Simulation summary

HfTa2N (P4/nmm), Mo substituting for Hf, 1 in 8 by r2SCAN → ΔE_sub 2.44 eV
La3Pd4Ge4 (C2/m, #12), Si substitutional on Ge (5-fold site), substitution level 1/12 by HSE06 → ΔE_sub -0.17 eV
AgAlSiSe4 (I-4, #82), Mn substitutional on Ag, substitution level 1/5 by PBEsol → ΔE_sub 0.93 eV
ilmenite-type CaSnO3, Sr substitutional on Ca, substitution level 1/6 by optB88-vdW (remark: doubtful: it includes the strain energy of another functional's geometry) → ΔE_sub 0.31 eV
MoB3 (R-3m, #166), Al substitutional on B, substitution level 1/24 by HSE06 → ΔE_sub 3.43 eV
Y3WO7 (C2221), Se substituting for O (site 2 of 5), 1 in 28 by BEEF-vdW (remark: doubtful: it includes the strain energy of another functional's geometry) → ΔE_sub 5.72 eV
Ca2Ni3P4 (P-4m2, #115), Pt substitutional on Ni (site 1 of 3), substitution level 1/12 by r2SCAN → ΔE_sub 0.10 eV
Ca3NSb (P63/mmc, #194), Te substitutional on Sb, substitution level 1/6 by LDA (remark: doubtful: it includes the strain energy of another functional's geometry) → ΔE_sub 0.12 eV
AlB2-type VB2 (P6/mmm, #191), Br substitutional on B, substitution level 1/16 by SCAN (remark: doubtful: it includes the strain energy of another functional's geometry) → ΔE_sub 9.99 eV
Mg2HgSe3 (Cc, #9), Tl substitutional on Hg, substitution level 1/6 by PBEsol+D3 (remark: doubtful: it includes the strain energy of another functional's geometry) → ΔE_sub 0.35 eV
Cu3PSe4 (Pmn21, #31), Pd substitutional on Cu (site 1 of 2), substitution level 1/12 by r²SCAN+D3(BJ) (remark: doubtful: it includes the strain energy of another functional's geometry) → ΔE_sub 0.62 eV
La2CuAl6Si4 (R-3m, #166), Sr substitutional on La, substitution level 1/8 by r2SCAN → ΔE_sub 0.58 eV